Computed values

With DFT (PBEsol), we obtain for a 2D sheet of gallium mononitride a conduction band minimum below the vacuum level of 3.05 eV.
With HSE06 hybrid DFT, we obtain for a 2D sheet of SbScSeTe2 (-1% uniaxial strain along a shortest lattice vector) (remark: doubtful) a conduction band minimum below the vacuum level of 4.92 eV.
Calculations on a 2D sheet of STeW with r2SCAN meta-GGA (remark: doubtful) yield a conduction band minimum below the vacuum level of 2.97 eV.
Calculations on a 2D sheet of BCOSc (on the lattice of GaBCO) with r2SCAN meta-GGA (remark: doubtful) yield a conduction band minimum below the vacuum level of 4.53 eV.
With MS2, we obtain for a 2D sheet of germanium(II) sulfide a conduction band minimum below the vacuum level of 3.40 eV.
Calculations on a 2D sheet of SeSn2Te with r2SCAN+rVV10 yield a conduction band minimum below the vacuum level of 3.29 eV.
With DFT (PBE), we obtain for a 2D sheet of vanadium(IV) telluride a conduction band minimum below the vacuum level of 4.81 eV.
Calculations on a 2D sheet of arsenious sulfide with PBE+D4 yield a conduction band minimum below the vacuum level of 3.79 eV.
With DFT-LDA, we obtain for a 2D sheet of germanium(II) selenide a conduction band minimum below the vacuum level of 3.57 eV.
With DFT (PBE), we obtain for a 2D sheet of O4PbSn3 (+1.6% uniaxial strain in its plane, at right angles to a shortest lattice vector, other dimensions held) (remark: doubtful) a conduction band minimum below the vacuum level of 2.53 eV.
With HSE06 hybrid DFT, we obtain for a 2D sheet of bismuth tellurium chloride a conduction band minimum below the vacuum level of 3.95 eV.
With r2SCAN meta-GGA, we obtain for a 2D sheet of Hf3Se8Zr a conduction band minimum below the vacuum level of 5.00 eV.
Calculations on a 2D sheet of boron nitride with PBE+D3(BJ) yield a conduction band minimum below the vacuum level of 1.21 eV.
With PBE0@PBE, we obtain for a sheet of GaSe (+0.8% biaxial strain in its plane) a conduction band minimum below the vacuum level of 3.20 eV.
Calculations on a 2D sheet of indium(II) sulfide with DFT (PBE) yield a conduction band minimum below the vacuum level of 3.67 eV.
Calculations on a 2D sheet of GaIn3Se2Te2 (-2% uniaxial strain in its plane, at right angles to a shortest lattice vector) with HSE06 hybrid DFT (remark: doubtful) yield a conduction band minimum below the vacuum level of 4.01 eV.